DFT results

La₂AuGe (P4/mmm, no. 123) by GGA-PBEsol => formation energy -0.74 eV per atom
V5Mn6Ge (Cmmm) by BEEF-vdW (remark: doubtful) => density of states within about 0.4 eV of the Fermi level 0.784 states/eV per atom, spin polarisation near the Fermi level -20.89 %
Cd4ZnSeTe4 (Cm), (010) surface, 4.5 Å film by GGA-PBEsol => electron affinity 3.41 eV
Zr₂V₃Ir (101̄0) surface (P6₃/mmc, no. 194), 8.9 Å thick by HSE12s => calculated band gap 0.00 eV
Au₈In (C2/m, no. 12) by HSE (remark: doubtful: it includes the strain energy of another functional's geometry) => formation energy -0.06 eV per atom
La4Ni3Sb8 (P-4m2), Bi substituting for Sb (site 3 of 4), 6.25% Bi by TM (remark: doubtful) => density of states within about 0.4 eV of the Fermi level 0.591 states/eV per atom
NbSi₄C₅ (I4̄m2, no. 119), N_C center (site 2 of 3), 1/25 substitution by GFN1-xTB (tight binding) => density of states within about 0.4 eV of the Fermi level 0.360 states/eV per atom
Ta3WMo8 (P1) by HSE => density of states within about 0.4 eV of the Fermi level 0.374 states/eV per atom
Y2NiN2 (I4/mmm), Co substituting for Ni, 1 in 5 by TM => density of states within about 0.4 eV of the Fermi level 0.308 states/eV per atom, spin polarisation near the Fermi level -18.09 %, net spin moment of the cell 1.576 μB, largest spin moment on one atom 1.497 μB
Ti₆InBi (Amm2, no. 38), V_Ti× center (site 2 of 4), 32 atoms per supercell, pure elements as reference by PET-OMAD-S (machine-learned potential) => formation energy 1.57 eV
ZrSn3Te4S4 (P2/m) by r2SCAN+D3(BJ) (remark: doubtful: it includes the strain energy of another functional's geometry) => formation energy -0.60 eV per atom
Ga6AlSb7 (Cm), Ge substituting for Ga (site 2 of 6), 1 in 18 by r2SCAN+rVV10 (remark: doubtful) => substitution energy 1.18 eV
V₃PdCu (110) surface (I4mm, no. 107), 4.2 Å thick by HSEsol => calculated band gap 0.00 eV
Sc2InS, (11-20) film, about 9 Å thick (on the ordered crystal's own axes) by HSE => calculated band gap 0.00 eV
GaAsS₃Se (P1, no. 1), Heᵢ× center, 36 atoms per supercell, pure elements as reference by GGA-PBEsol => formation energy 0.55 eV
K₂CuPbN₆O₁₂ (Fmmm, no. 69), Pb_K× center, 44 atoms/cell by GGA-PBEsol => density of states within about 0.4 eV of the Fermi level 0.161 states/eV per atom, spin polarisation near the Fermi level -21.61 %, largest spin moment on one atom 0.439 μB